Computed values

gas-phase electron-impact dissociative ionization TeBr + e⁻ → Te⁺ + Br + 2e⁻; r2SCAN-D4//ωB97X-D3(BJ) (remark: not checked against measurements); thermochemical threshold energy at 0 K 11.36 eV
the gas-phase dissociative ionization e⁻ + SiCl(NCO) → SiCl⁺ + NCO + 2 e⁻; ωB97M-V//ωB97X-D3(BJ) (remark: not checked against measurements); thermochemical threshold energy at 0 K 11.89 eV
gas-phase ion-pair formation e⁻ + Rh(iPr-amd)(CO)2 → Rh(iPr-amd)(CO)⁻ + CO⁺ + e⁻, iPr-amd: N,N'-diisopropylacetamidinato; B2GP-PLYP-D3(BJ)//ωB97X-D3(BJ) (remark: not checked against measurements); thermochemical threshold energy at 0 K 15.06 eV
the gas-phase dissociative ionization e⁻ + Pb(OH)2 → Pb(OH) + OH⁺ + 2 e⁻; B2GP-PLYP-D3(BJ)//ωB97X-D3(BJ) (remark: not checked against measurements); thermochemical threshold energy at 0 K 16.33 eV
gas-phase ion-pair formation e⁻ + Ru(OMe) → Ru⁺ + OCH3⁻ + e⁻; r2SCAN-D4//ωB97X-D3(BJ) (remark: not checked against measurements; an atom's spin-orbit lowering may be too small); thermochemical threshold energy at 0 K 8.93 eV
H⁻ formation from gaseous InH3(AsH3) by electron-induced ion-pair dissociation, leaving InH2(AsH3)⁺; B2GP-PLYP-D3(BJ)//ωB97X-D3(BJ) (remark: not checked against measurements); thermochemical threshold energy at 0 K 8.33 eV
gas-phase dissociative ionization e⁻ + BH3(thf) → BH3 + THF⁺ + 2 e⁻, thf: tetrahydrofuran; r2SCAN-D4//ωB97X-D3(BJ) (remark: not checked against measurements); thermochemical threshold energy at 0 K 9.82 eV
the gas-phase ion-pair formation e⁻ + HfCp2H2 → HfCpH2⁺ + Cp⁻ + e⁻; ωB97M-V//ωB97X-D3(BJ) (remark: not checked against measurements); thermochemical threshold energy at 0 K 9.46 eV
the gas-phase ion-pair formation e⁻ + Mo(tBu)F5 → Mo(tBu)F4⁺ (as loosely held pieces) + F⁻ + e⁻; PBE0-D3(BJ)//ωB97X-D3(BJ) (remark: not checked against measurements); thermochemical threshold energy at 0 K 7.98 eV
gas-phase dissociative ionization e⁻ + SiCl(NHMe) → SiCl + NHMe⁺ (rearranged) + 2 e⁻; ωB97M-V//ωB97X-D3(BJ) (remark: not checked against measurements); thermochemical threshold energy at 0 K 10.28 eV
gas-phase dissociative ionization e⁻ + Mo(MeCp)(CO)2 → Mo(CO)2⁺ + MeCp + 2 e⁻; B2GP-PLYP-D3(BJ)//ωB97X-D3(BJ) (remark: not checked against measurements); thermochemical threshold energy at 0 K 11.74 eV
gas-phase ion-pair formation e⁻ + TiCp(NMe2)3 → Ti(NMe2)3⁺ + Cp⁻ + e⁻; r2SCAN-D4//ωB97X-D3(BJ) (remark: not checked against measurements); thermochemical threshold energy at 0 K 7.07 eV
gas-phase ion-pair formation e⁻ + Zn(NEtMe) → Zn⁺ + NEtMe⁻ + e⁻; CCSD(T)//ωB97X-D3(BJ) (remark: not checked against measurements); thermochemical threshold energy at 0 K 9.33 eV
Cl⁻ formation from gaseous MnCl3 by electron-induced ion-pair dissociation, leaving MnCl2⁺; PBE0-D3(BJ)//ωB97X-D3(BJ) (remark: not checked against measurements); thermochemical threshold energy at 0 K 8.81 eV
dissociative electron attachment to gas-phase CH2SH producing CH2⁻ and SH, parent molecule: sulfanylmethyl radical; CCSD(T)//ωB97X-D3(BJ) (remark: not checked against measurements); thermochemical threshold energy at 0 K 3.14 eV
the gas-phase ion-pair formation e⁻ + Ru(O)H2 → RuH2⁺ (rearranged) + O⁻ + e⁻; PBE0-D3(BJ)//ωB97X-D3(BJ) (remark: not checked against measurements); thermochemical threshold energy at 0 K 11.02 eV